Simulation summary

We ran PBEsol on a P-for-Se substitution in As3Sc4Se (Pm-3m) (substituted fraction x = 1/4) and found that its substitution energy is 0.35 eV. We ran LDA on a Sb-for-P substitution (site 1 of 2) in sodium yttrium pyrophosphate (P2_1) (substituted fraction x = 1/8) (remark: doubtful: it includes the strain energy of another functional's geometry) and found that its substitution energy is 5.30 eV. When Nb substituting for Ge (4-fold site) in Ge3N4 (I41/amd) (1 in 12) is calculated with TM (remark: doubtful: it includes the strain energy of another functional's geometry), the substitution energy is -0.18 eV. When Pt substituting for W (12-fold site) in W (Pm-3n) (1 in 32) is calculated with rVV10, the substitution energy is -0.35 eV.